Calculated properties

Calculations on CuAl2-type Zr₂Rh (-2.25% biaxial strain parallel to (001), zero out-of-plane strain) with r2SCAN (remark: without LO-TO splitting) yield a highest phonon wavenumber at q = 0 (without LO–TO splitting) of 212 cm^-1.

Calculations on orthorhombic TlCuO (space group Cmcm) with PBEsol (remark: without LO-TO splitting) yield a highest phonon wavenumber at q = 0 (without LO–TO splitting) of 606 cm^-1.

With TPSS, we obtain for B2 ScAg (space group Pm3̄m) (remark: without LO-TO splitting) a highest phonon wavenumber at q = 0 (without LO–TO splitting) of 171 cm^-1.

With PBE, we obtain for tetragonal SnP (-1% (001) biaxial strain) (remark: without LO-TO splitting) a highest phonon wavenumber at q = 0 (without LO–TO splitting) of 238 cm^-1.